compound	space group	system	method	remark	result
AgAl	I41/amd	(001) face, thickness t = 10.5 Å	r2SCAN meta-GGA	doubtful: it includes the strain energy of another functional's geometry	E_surf 1.08 J/m²
GdB3O6	C2/c	Y substituting for Gd, 1 in 4	DFT (PBEsol)	-	theoretical largest energy gap near the Fermi level 3.095 eV; theoretical energy separation between the highest filled and lowest empty states 3.095 eV